Q: What does r2SCAN give for cleavage on the (110) plane of TiSi2 [Cmcm] (C49 structure, axes a < c < b, cut between atomic planes 0.70 Å apart, with Ti outermost on both sides) (remark: r2SCAN probably overstates the clean faces' magnetism)?
A: The cleavage stress σ at an opening of 0.15 Å (unrelaxed) is 15.2 GPa, the cleavage stress σ at an opening of 0.3 Å (unrelaxed) is 24.0 GPa, the cleavage stress σ at an opening of 0.45 Å (unrelaxed) is 28.1 GPa, the cleavage stress σ at an opening of 0.56 Å (unrelaxed) is 28.9 GPa, the cleavage stress σ at an opening of 0.6 Å (unrelaxed) is 28.9 GPa and the cleavage stress σ at an opening of 0.8 Å (unrelaxed) is 26.5 GPa.

Task: estimate the r2SCAN result for mode I cleavage on (111) in PbS [Fm-3m, cubic] (interlayer spacing 1.73 Å at the cut, Pb termination on one face and S on the other).
Answer: cleavage stress σ at an opening of 0.15 Å (unrelaxed) 4.99 GPa, cleavage stress σ at an opening of 0.3 Å (unrelaxed) 9.05 GPa, cleavage stress σ at an opening of 0.45 Å (unrelaxed) 12.1 GPa, cleavage stress σ at an opening of 0.6 Å (unrelaxed) 14.2 GPa, cleavage stress σ at an opening of 0.8 Å (unrelaxed) 15.8 GPa and cleavage stress σ at an opening of 0.95 Å (unrelaxed) 16.1 GPa

Task: estimate the r2SCAN result for mode I cleavage on (311) in RuAl [Pm-3m, cubic] (interlayer spacing 0.45 Å at the cut, Ru termination on one face and Al on the other) (remark: r2SCAN probably overstates the clean faces' magnetism).
Answer: cleavage stress σ at an opening of 0.15 Å (unrelaxed) 18.2 GPa, cleavage stress σ at an opening of 0.3 Å (unrelaxed) 29.0 GPa, cleavage stress σ at an opening of 0.45 Å (unrelaxed) 34.6 GPa, cleavage stress σ at an opening of 0.6 Å (unrelaxed) 36.3 GPa, cleavage stress σ at an opening of 0.8 Å (unrelaxed) 34.9 GPa and cleavage stress σ at an opening of 1.05 Å (unrelaxed) 30.7 GPa

Task: estimate the r2SCAN result for cleavage along a (111) plane doped with La at Ir sites in Ir [Fm-3m, cubic] (1 La per 4 primitive in-plane unit cells (planar density 3.91 × 10¹⁴ cm⁻²), electrically neutral cell, fracture plane between layers initially 2.22 Å apart) (remark: r2SCAN probably overstates the clean faces' magnetism).
Answer: cleavage stress σ at an opening of 0.25 Å (unrelaxed) 25.5 GPa, cleavage stress σ at an opening of 0.45 Å (unrelaxed) 30.2 GPa, cleavage stress σ at an opening of 0.65 Å (unrelaxed) 28.5 GPa, cleavage stress σ at an opening of 0.9 Å (unrelaxed) 23.3 GPa, cleavage stress σ at an opening of 1.4 Å (unrelaxed) 12.9 GPa and cleavage stress σ at an opening of 2.2 Å (unrelaxed) 4.21 GPa